First-principles data

BaCl8Sn2V [P-1, #2] was studied in r2SCAN+U+rVV10, where its energy separation to the next valence band of the same spin equals 0.02 eV. CaCoMg14O16 [P4/mmm, #123] was studied in r2SCAN+U, where its energy separation to the next valence band of the same spin equals 0.00 eV.